Relaxed structures from a DFT study of interstitial H near the interface of nitrided SiO2 on 4H-SiC(11-20)

They can include metastable forms and reference structures, such as a clean host or a free molecule. Learned potentials proposed many of the starting structures, and made any amorphous part.

A periodic cell (C68H5N12O60Si107, charge -1), relaxed in HSE06:
252
Lattice="10.6618 0 0 0 10.0772 0 0.2082 1.0451 27.3764" pbc="T T T"
Si 2.633 0.16 0.613
C 2.72 2.122 0.58
Si 8.013 0.4 0.736
Si 0.947 2.874 0.654
Si 9.949 5.378 0.69
Si 6.2 7.807 0.729
C 6.302 9.682 0.719
Si 6.258 2.845 0.804
Si 4.588 5.275 0.798
Si 0.942 7.832 0.784
N 7.842 2.145 0.933
N 0.872 4.634 0.87
N 6.207 4.595 0.919
N 4.63 7.025 0.927
N 10.017 7.126 0.916
N 1.007 9.594 0.869
C 0.036 2.119 2.144
C 8.932 4.66 2.134
C 3.618 9.649 2.14
Si 0.074 0.229 2.184
Si 5.374 0.254 2.215
Si 3.577 2.734 2.215
Si 8.906 2.769 2.191
C 3.578 4.632 2.234
Si 1.815 5.264 2.217
Si 7.162 5.275 2.214
C 1.877 7.144 2.232
C 7.208 7.162 2.167
Si 3.648 7.742 2.222
Si 8.983 7.789 2.192
C 8.961 9.692 2.164
C 5.34 2.136 2.262
Si 2.717 0.209 3.72
Si 8.067 0.239 3.742
C 2.688 2.108 3.736
Si 0.913 2.742 3.732
Si 9.819 5.274 3.734
Si 6.299 7.789 3.743
C 0.936 9.678 3.749
C 6.285 9.682 3.739
C 8.059 2.142 3.761
Si 6.267 2.757 3.775
C 0.931 4.635 3.757
C 6.282 4.652 3.77
Si 4.492 5.265 3.773
C 4.518 7.166 3.776
C 9.831 7.175 3.758
Si 0.957 7.785 3.763
Si 0.057 0.231 5.291
Si 5.391 0.23 5.283
C 0.045 2.124 5.28
C 5.376 2.125 5.295
Si 3.595 2.741 5.283
Si 8.934 2.753 5.298
C 3.601 4.631 5.295
C 8.936 4.643 5.277
Si 1.824 5.264 5.292
Si 7.162 5.275 5.3
C 1.841 7.161 5.291
C 7.175 7.169 5.282
Si 3.619 7.788 5.298
Si 8.948 7.791 5.293
C 3.612 9.677 5.27
C 8.942 9.68 5.282
C 2.711 2.124 6.822
C 8.043 2.128 6.83
Si 0.936 2.747 6.822
Si 6.266 2.752 6.831
C 0.938 4.636 6.824
C 6.271 4.641 6.83
Si 4.494 5.268 6.831
Si 9.827 5.272 6.822
C 4.503 7.164 6.829
C 9.835 7.166 6.822
Si 0.949 7.788 6.824
Si 6.278 7.79 6.82
C 0.944 9.677 6.828
C 6.274 9.679 6.819
Si 2.719 10.307 6.82
Si 8.051 10.311 6.824
C 1.838 7.163 8.346
C 7.169 7.166 8.345
C 5.375 2.128 8.355
C 10.709 2.123 8.354
Si 3.6 2.749 8.369
Si 8.932 2.748 8.371
C 3.603 4.638 8.359
C 8.935 4.638 8.355
Si 1.827 5.268 8.36
Si 7.161 5.273 8.365
Si 3.613 7.789 8.365
Si 8.944 7.789 8.357
C 3.607 9.679 8.357
C 8.941 9.678 8.357
Si 5.385 10.311 8.36
Si 10.717 10.308 8.374
C 2.708 2.125 9.908
C 8.038 2.126 9.903
Si 0.929 2.743 9.9
Si 6.262 2.752 9.893
C 0.934 4.633 9.887
C 6.27 4.642 9.894
Si 4.496 5.271 9.895
Si 9.82 5.266 9.899
C 4.509 7.168 9.892
C 9.837 7.161 9.88
Si 0.953 7.786 9.883
Si 6.284 7.793 9.886
C 0.945 9.675 9.915
C 6.275 9.681 9.887
Si 2.723 10.307 9.911
Si 8.052 10.31 9.903
C 5.379 2.138 11.415
C 10.699 2.119 11.426
C 3.616 4.645 11.421
C 8.919 4.631 11.435
Si 1.831 5.258 11.421
Si 7.146 5.278 11.44
C 1.849 7.164 11.391
C 7.175 7.174 11.405
Si 3.631 7.789 11.439
Si 8.959 7.792 11.418
C 3.613 9.686 11.447
C 8.937 9.684 11.435
Si 5.4 10.314 11.437
Si 8.915 2.735 11.46
Si 3.59 2.752 11.457
Si 10.715 10.299 11.473
Si 9.839 5.275 12.947
C 9.885 7.162 12.935
Si 0.987 7.781 12.945
C 2.663 2.134 13.027
C 8.017 2.118 13.027
Si 0.889 2.708 12.996
Si 6.244 2.755 12.98
C 0.925 4.612 12.955
C 6.263 4.65 13.01
Si 4.478 5.279 12.986
C 4.553 7.161 12.987
Si 6.318 7.794 12.972
C 6.295 9.685 12.978
Si 2.713 10.326 13.003
Si 8.067 10.29 13.016
C 0.952 9.669 13.058
N 5.215 2.13 14.23
N 2.001 7.09 14.186
N 7.331 7.125 14.245
N 10.573 1.993 14.296
N 3.482 4.612 14.281
N 9.021 9.568 14.327
Si 1.881 5.362 14.386
Si 3.572 7.809 14.444
Si 8.933 7.812 14.421
Si 8.991 2.754 14.528
Si 3.651 2.862 14.461
C 8.998 4.66 14.528
Si 7.239 5.374 14.463
C 3.648 9.671 14.467
Si 5.372 10.439 14.457
Si 10.602 10.321 14.552
H 3.133 10.004 15.377
O 0.916 5.15 15.699
O 9.649 7.102 15.717
O 6.3 10.141 15.694
H 8.42 2.257 15.79
O 6.473 4.961 15.815
O 4.096 7.213 15.843
Si 9.982 5.497 15.894
O 3.167 2.518 15.986
O 0.459 9.902 16.06
O 4.167 4.685 17.096
Si 5.727 5.134 17.23
Si 4.557 7.649 17.335
O 6.562 1.78 17.378
Si 3.404 3.301 17.41
O 9.556 5.066 17.391
O 4.904 9.187 17.383
Si 6.274 10.188 17.397
O 7.725 9.42 17.556
O 5.795 6.669 17.695
Si 0.514 9.962 17.701
O 0.386 1.436 18.11
O 1.964 3.528 18.085
O 6.395 4.186 18.333
O 1.927 9.443 18.287
O 3.369 7.321 18.399
O 4.331 2.507 18.475
O 10.046 9.12 18.497
Si 5.966 2.638 18.588
Si 8.487 9.286 18.948
H 6.015 10.301 18.907
Si 0.961 2.645 18.988
Si 9.888 5.021 18.969
O 0.446 6.038 19.306
Si 2.745 8.489 19.31
O 10.348 3.539 19.404
O 7.891 7.998 19.739
O 8.645 5.48 19.903
O 8.375 10.534 19.995
O 6.475 2.364 20.09
O 3.959 9.248 20.051
O 1.786 2.149 20.283
O 1.794 7.896 20.49
Si 0.661 6.789 20.724
Si 8.438 6.869 20.729
Si 7.25 1.203 20.886
O 9.901 7.4 21.215
Si 4.592 9.786 21.423
O 6.155 10.212 21.459
Si 2.352 1.818 21.735
O 3.736 1.021 21.789
O 1.03 5.717 21.893
O 7.478 6.632 22.006
O 8.056 1.973 22.091
O 1.185 0.968 22.485
O 4.346 8.619 22.526
O 2.674 3.139 22.629
O 9.683 4.12 22.66
O 7.008 4.232 22.933
Si 8.319 3.272 23.01
Si 0.186 5.157 23.154
Si 6.856 5.812 23.263
O 5.322 6.327 23.54
Si 4.955 7.903 23.823
O 10.206 6.362 23.996
O 6.408 8.532 24.081
Si 1.023 10.849 24.074
Si 2.328 3.384 24.184
O 1.221 4.538 24.223
O 8.562 2.779 24.548
O 1.893 9.589 24.549
O 10.138 10.732 24.455
O 7.705 5.997 24.646
O 1.655 2.061 24.824
O 7.566 10.515 25.049
O 3.598 3.742 25.105
Si 9.108 6.656 25.116
O 4.008 8.237 25.117
O 8.899 8.255 25.077
Si 8.888 1.343 25.193
Si 7.444 8.927 25.218
Si 2.852 9.171 25.772
Si 4.04 3.986 26.633
O 9.535 6.121 26.589
O 6.917 8.395 26.645
O 3.391 10.485 26.629
O 9.161 1.348 26.784
H 0.417 3.613 26.794
O 1.902 8.366 26.81
O 5.589 3.467 26.853
O 4.112 5.611 26.868
H 5.97 11.07 27.205

A periodic cell (C136H9N24O120Si214, charge +1), relaxed in HSE06:
503
Lattice="10.6618 10.0772 0 -10.6618 10.0772 0 0.2082 1.0451 27.3764" pbc="T T T"
Si -8.031 10.245 0.614
Si 2.632 10.245 0.615
C -7.94 12.207 0.582
C 2.722 12.206 0.581
Si 0.949 2.881 0.655
Si -0.711 5.386 0.693
Si -4.464 7.814 0.727
Si 6.198 7.814 0.729
C -4.36 9.688 0.718
C 6.302 9.688 0.719
Si -2.65 10.48 0.74
Si 8.012 10.48 0.74
Si 0.949 12.958 0.655
Si -0.71 15.464 0.694
Si 4.59 5.282 0.798
Si 0.937 7.842 0.788
Si -4.4 12.928 0.801
Si 6.262 12.928 0.802
Si 4.59 15.359 0.797
Si 0.937 17.919 0.787
N -4.452 4.601 0.918
N 0.873 4.641 0.87
N -6.033 7.032 0.928
N 4.63 7.033 0.929
N -0.647 7.134 0.919
N -9.656 9.603 0.872
N 1.006 9.603 0.872
N -2.816 12.226 0.931
N 7.846 12.226 0.932
N -4.452 14.679 0.918
N 0.873 14.718 0.871
N -0.647 17.211 0.92
C 0.038 2.126 2.147
C -1.729 4.666 2.135
C -7.044 9.656 2.14
C 3.619 9.656 2.141
C 0.038 12.203 2.147
C -1.729 14.743 2.135
Si 0.074 0.237 2.184
Si -1.753 2.775 2.189
C 3.58 4.639 2.235
Si -3.498 5.282 2.211
Si 1.817 5.271 2.215
C -3.454 7.169 2.165
C 1.878 7.151 2.233
C 7.208 7.169 2.167
Si -7.014 7.749 2.221
Si 3.648 7.75 2.221
Si -1.68 7.796 2.193
C -1.7 9.699 2.167
C 8.962 9.699 2.168
Si -5.287 10.339 2.212
Si 0.074 10.314 2.184
Si 5.375 10.338 2.213
Si -7.082 12.819 2.214
Si 3.58 12.819 2.214
Si -1.753 12.852 2.188
C 3.58 14.716 2.235
Si 1.817 15.348 2.215
Si -3.498 15.359 2.212
C 1.877 17.228 2.233
Si -1.68 17.874 2.193
C -5.319 12.221 2.261
C 5.343 12.22 2.262
Si 0.916 2.75 3.73
Si -0.841 5.281 3.731
Si -4.362 7.796 3.739
Si 6.3 7.796 3.741
C -4.375 9.688 3.738
C 6.287 9.688 3.739
Si -7.944 10.293 3.717
Si -2.594 10.324 3.74
Si 2.718 10.293 3.718
Si 8.068 10.324 3.74
C -7.971 12.192 3.738
C 2.691 12.192 3.738
Si 0.916 12.827 3.73
Si -0.84 15.358 3.731
C 0.933 4.643 3.758
C -4.378 4.659 3.77
Si 4.494 5.272 3.77
C -6.142 7.173 3.777
C -0.829 7.182 3.76
C 4.52 7.173 3.778
Si 0.958 7.792 3.761
C -9.724 9.685 3.751
C 0.938 9.685 3.751
C -2.6 12.226 3.761
C 8.062 12.226 3.762
Si -4.392 12.842 3.771
Si 6.27 12.842 3.772
C -4.378 14.736 3.771
C 0.933 14.72 3.758
Si 4.494 15.35 3.77
C -0.829 17.259 3.76
Si 0.958 17.869 3.761
Si 0.059 0.239 5.287
C 0.048 2.132 5.283
Si -1.724 2.761 5.294
C -1.723 4.65 5.279
C 3.603 4.639 5.297
Si -3.497 5.282 5.295
Si 1.827 5.272 5.288
C -3.484 7.176 5.282
C 1.844 7.169 5.294
C 7.178 7.176 5.286
Si -7.041 7.795 5.295
Si -1.711 7.799 5.289
Si 3.621 7.795 5.295
C -7.048 9.684 5.27
C -1.717 9.688 5.283
C 3.614 9.684 5.271
C 8.945 9.688 5.284
Si -5.269 10.315 5.275
Si 0.059 10.315 5.287
Si 5.393 10.315 5.276
C -5.283 12.21 5.295
C 0.048 12.209 5.282
C 5.379 12.209 5.296
Si -7.064 12.826 5.278
Si -1.724 12.837 5.293
Si 3.599 12.826 5.278
C -1.723 14.727 5.279
C 3.603 14.716 5.297
Si 1.827 15.349 5.288
Si -3.497 15.359 5.295
C 1.843 17.246 5.294
Si -1.711 17.877 5.29
Si 0.94 2.756 6.816
C -4.388 4.649 6.83
C 0.941 4.644 6.827
Si -0.831 5.28 6.816
Si 4.497 5.275 6.825
C -6.156 7.172 6.832
C -0.823 7.173 6.824
C 4.507 7.172 6.833
Si -4.381 7.798 6.813
Si 0.951 7.796 6.821
Si 6.281 7.798 6.815
C -9.715 9.685 6.83
C -4.385 9.686 6.815
C 0.948 9.684 6.83
C 6.278 9.686 6.817
Si -7.94 10.316 6.813
Si -2.608 10.318 6.817
Si 2.721 10.316 6.813
Si 8.054 10.32 6.817
C -7.947 12.209 6.824
C -2.616 12.213 6.831
C 2.715 12.209 6.824
C 8.047 12.213 6.832
Si -4.392 12.836 6.823
Si 0.94 12.832 6.816
Si 6.27 12.838 6.824
C -4.388 14.726 6.831
C 0.941 14.721 6.826
Si -0.83 15.356 6.814
Si 4.497 15.353 6.825
C -0.823 17.25 6.825
Si 0.952 17.873 6.82
C -3.489 7.174 8.346
Si -5.275 10.319 8.345
Si 5.387 10.32 8.344
Si -1.712 17.875 8.35
C 0.051 2.132 8.358
Si -1.724 2.759 8.364
C -1.723 4.646 8.357
C 3.607 4.647 8.362
Si -3.496 5.282 8.356
Si 1.831 5.277 8.355
C 1.843 7.172 8.354
C 7.175 7.173 8.354
Si -7.045 7.798 8.361
Si -1.714 7.796 8.351
Si 3.616 7.799 8.359
C -7.051 9.688 8.357
C -1.717 9.685 8.357
C 3.611 9.688 8.358
C 8.946 9.686 8.358
Si 0.058 10.315 8.367
C -5.283 12.213 8.354
C 0.051 12.209 8.357
C 5.38 12.213 8.357
Si -7.058 12.835 8.36
Si -1.724 12.832 8.362
Si 3.604 12.836 8.361
C -1.722 14.722 8.356
C 3.607 14.724 8.361
Si -3.495 15.356 8.355
Si 1.832 15.354 8.354
C 1.842 17.249 8.352
Si 0.059 20.395 8.366
Si 0.933 2.754 9.894
C 0.94 4.642 9.892
C -4.388 4.652 9.894
Si -0.837 5.275 9.892
Si 4.499 5.28 9.887
C -6.15 7.178 9.9
C -0.819 7.169 9.883
C 4.515 7.177 9.902
Si -4.373 7.799 9.877
Si 0.956 7.794 9.882
Si 6.286 7.802 9.876
C -9.713 9.684 9.919
C -4.382 9.687 9.875
C 0.948 9.683 9.918
C 6.281 9.688 9.879
Si -7.936 10.316 9.9
Si -2.605 10.315 9.89
Si 2.721 10.318 9.898
Si 8.058 10.322 9.889
C -7.95 12.211 9.909
C -2.619 12.21 9.904
C 2.712 12.212 9.909
C 8.043 12.213 9.907
Si -4.395 12.835 9.88
Si 0.933 12.828 9.894
Si 6.267 12.844 9.883
C -4.388 14.727 9.894
C 0.94 14.718 9.891
Si -0.833 15.349 9.886
Si 4.5 15.359 9.888
C -0.819 17.246 9.884
Si 0.96 17.873 9.88
C 0.043 2.13 11.432
C -1.737 4.641 11.438
C 3.622 4.657 11.426
Si -3.51 5.286 11.428
Si 1.833 5.268 11.417
C -3.48 7.182 11.406
C 1.852 7.174 11.406
C 7.192 7.174 11.427
Si -7.026 7.798 11.44
Si -1.694 7.797 11.413
Si 3.623 7.803 11.429
C -7.048 9.695 11.446
C -1.719 9.69 11.432
C 3.613 9.698 11.445
C 8.945 9.692 11.434
Si -5.261 10.319 11.402
Si 5.393 10.336 11.394
C -5.281 12.223 11.411
C 0.044 12.203 11.431
C 5.382 12.23 11.416
Si -7.07 12.84 11.446
Si -1.739 12.814 11.448
Si 3.592 12.845 11.446
C -1.735 14.713 11.435
C 3.619 14.735 11.426
Si -3.504 15.35 11.419
Si 1.836 15.343 11.415
C 1.85 17.251 11.404
Si -1.688 17.884 11.404
Si -1.74 2.75 11.451
Si 0.057 10.305 11.466
Si 0.063 20.39 11.465
Si -0.817 5.285 12.945
C -0.767 7.171 12.943
Si 6.279 7.836 12.895
C -4.364 9.692 12.942
C 6.297 9.704 12.939
Si -0.81 15.346 12.935
C -0.779 17.238 12.939
Si 0.893 2.726 12.992
C 0.932 4.627 12.961
Si 4.473 5.287 12.98
C -6.105 7.172 13.005
C 4.553 7.174 13.002
Si -4.338 7.796 12.96
Si 0.998 7.789 12.957
Si -7.949 10.338 12.989
Si -2.586 10.291 12.996
Si 2.703 10.341 12.986
Si 8.08 10.31 12.99
C -7.995 12.223 13.028
C -2.641 12.2 13.026
C 2.669 12.223 13.027
C 8.022 12.205 13.03
Si -4.413 12.828 12.959
Si 0.893 12.792 12.993
Si 6.251 12.85 12.969
C -4.394 14.732 13.001
C 0.932 14.699 12.963
C 6.267 14.738 13.007
Si 4.482 15.367 12.983
Si 1.01 17.869 12.954
C 0.953 9.677 13.067
C 0.954 19.756 13.07
N 2.022 7.106 14.222
N -5.437 12.221 14.24
N 5.227 12.214 14.248
N 2.015 17.183 14.218
N -0.083 2.014 14.306
N 3.494 4.629 14.295
N -3.331 7.139 14.254
N -1.646 9.578 14.332
N 9.027 9.589 14.335
N -0.084 12.077 14.307
N 3.489 14.702 14.293
N -3.362 17.258 14.327
Si 1.88 5.372 14.392
Si -1.722 7.815 14.417
Si -5.311 10.454 14.359
Si 5.339 10.46 14.36
Si -3.414 15.356 14.446
Si 1.887 15.449 14.388
Si -1.629 17.931 14.409
Si -1.665 2.774 14.522
C -1.662 4.672 14.533
Si -3.419 5.384 14.452
Si -7.07 7.824 14.465
Si 3.582 7.832 14.462
C -7.01 9.69 14.466
C 3.644 9.693 14.461
Si -1.662 12.821 14.515
Si -7.018 12.952 14.455
Si 3.643 12.952 14.458
C -1.658 14.74 14.531
Si -0.059 10.324 14.556
Si -0.041 20.43 14.558
H 6.841 7.496 15.187
H -7.517 10.045 15.372
H 3.136 10.05 15.366
O 6.324 10.044 15.57
O -4.318 10.122 15.575
O 0.919 5.163 15.707
O -1.014 7.114 15.725
O 0.914 15.243 15.703
O -1.027 17.191 15.732
O -4.202 4.946 15.794
H 8.424 12.347 15.788
H -2.243 12.352 15.789
O -4.205 15.084 15.808
Si -0.68 5.508 15.902
O -6.5 7.327 15.897
O 4.229 7.348 15.878
Si -0.676 15.577 15.909
O -7.507 12.614 15.986
O 3.146 12.606 15.983
O 0.444 9.91 16.077
O 0.441 19.993 16.076
O 4.145 4.697 17.11
O 4.151 14.761 17.105
Si -4.288 10.022 17.158
Si 6.362 10.026 17.164
Si -4.946 15.147 17.236
Si 5.729 15.139 17.212
O -1.115 5.072 17.395
Si -6.045 7.603 17.42
Si 4.604 7.617 17.43
Si -7.333 13.408 17.406
Si 3.332 13.404 17.402
O -1.126 15.158 17.398
O -5.553 9.13 17.602
O 5.098 9.14 17.628
O -2.92 9.341 17.603
O 7.725 9.324 17.599
O -4.841 6.575 17.749
Si 0.521 9.982 17.715
O 6.396 11.515 17.718
Si 0.525 20.059 17.716
O 5.817 6.591 17.757
O -4.271 11.503 17.751
O 0.401 1.449 18.129
O 1.897 3.577 18.073
O 0.398 11.531 18.118
O 1.901 13.655 18.073
O -4.258 14.087 18.221
O 6.399 14.089 18.23
O -8.729 9.423 18.274
O 1.933 9.435 18.282
O 3.382 7.337 18.433
O -6.441 12.606 18.499
O 4.219 12.586 18.488
O 3.408 17.415 18.452
O -0.615 19.24 18.535
O -0.607 9.167 18.552
Si -4.835 12.653 18.702
Si 5.825 12.655 18.689
Si 0.938 2.673 19.017
Si -0.797 5.032 18.978
Si -2.153 9.293 19.016
Si 8.506 9.285 19.011
Si 0.941 12.748 19.01
Si -0.795 15.109 18.984
O 0.429 6.038 19.321
Si -7.929 8.5 19.345
Si 2.72 8.499 19.348
O 0.427 16.12 19.319
O -0.357 3.542 19.419
O -0.354 13.62 19.413
O -2.774 8.033 19.803
O -2.774 18.1 19.796
O -2.055 5.504 19.886
O -2.41 10.601 19.942
O 8.248 10.591 19.936
O -2.054 15.577 19.892
O -6.727 9.298 20.063
O 3.939 9.271 20.066
O -4.352 12.427 20.204
O 6.303 12.401 20.189
O -8.869 12.264 20.29
O 1.789 12.261 20.288
O 1.773 7.892 20.506
O 1.778 17.975 20.503
Si 0.652 16.857 20.749
Si 0.647 6.772 20.752
Si -2.239 6.864 20.767
Si -2.236 16.94 20.771
Si -3.466 11.3 20.96
Si 7.192 11.29 20.956
O -0.772 7.391 21.233
O -0.769 17.474 21.23
O -4.534 10.172 21.441
O 6.13 10.157 21.44
Si -6.112 9.785 21.471
Si 4.55 9.774 21.47
O -6.935 11.12 21.816
O 3.728 11.111 21.801
Si -8.322 11.922 21.758
Si 2.342 11.918 21.753
O 1.021 5.699 21.905
O 1.022 15.781 21.902
O -3.207 6.62 22.025
O -3.205 16.7 22.027
O -2.622 12.057 22.115
O 8.033 12.055 22.107
O -6.354 8.602 22.541
O 4.306 8.598 22.547
O -9.49 11.058 22.482
O 1.176 11.054 22.482
O -8.002 13.243 22.64
O 2.668 13.235 22.637
O -0.993 4.115 22.66
O -0.989 14.197 22.662
O -3.666 14.306 22.95
O 6.991 14.304 22.946
Si -2.353 3.281 23.041
Si -2.347 13.361 23.047
Si 0.171 5.149 23.175
Si 0.177 15.23 23.175
Si -3.828 5.805 23.294
Si -3.825 15.883 23.298
O -5.361 6.322 23.555
O 5.303 6.32 23.558
Si -5.726 7.896 23.846
Si 4.937 7.893 23.852
O -0.482 6.361 23.989
O -0.475 16.442 23.991
O -4.274 8.539 24.072
O 6.391 8.534 24.074
Si -9.645 10.851 24.078
Si 1.02 10.85 24.078
Si 2.32 3.393 24.205
O 1.201 4.537 24.247
Si 2.325 13.469 24.201
O 1.211 14.617 24.24
O -0.529 10.734 24.447
O 10.129 10.735 24.446
O -8.768 9.593 24.539
O 1.899 9.594 24.539
O -2.094 12.86 24.57
O 8.559 12.857 24.565
O -2.972 5.992 24.665
O -2.966 16.071 24.666
O -9.011 12.139 24.825
O 1.652 12.14 24.822
O -3.102 10.521 25.03
O 7.557 10.519 25.032
Si -1.567 6.661 25.126
O -6.665 8.236 25.132
O 3.999 8.234 25.138
O -1.78 8.259 25.06
O -7.066 13.828 25.11
O 3.6 13.825 25.109
Si -1.561 16.74 25.127
O -1.777 18.337 25.062
Si -3.233 8.934 25.212
Si 7.43 8.932 25.215
Si -1.774 11.414 25.203
Si 8.884 11.414 25.202
Si -7.821 9.179 25.778
Si 2.842 9.179 25.78
O -1.127 6.131 26.591
O -3.756 8.404 26.638
O 6.908 8.402 26.641
O -7.278 10.492 26.628
O 3.385 10.492 26.63
Si -6.619 14.071 26.639
Si 4.044 14.07 26.638
O -1.124 16.208 26.592
H 0.417 3.617 26.796
O 1.886 8.374 26.808
O -1.502 11.408 26.789
O 9.158 11.41 26.788
H 0.418 13.695 26.795
O 1.886 18.451 26.808
O 4.114 5.619 26.868
O 5.593 13.55 26.852
O -5.07 13.551 26.851
O 4.114 15.695 26.867
H -4.691 11.079 27.204
H 5.971 11.078 27.205
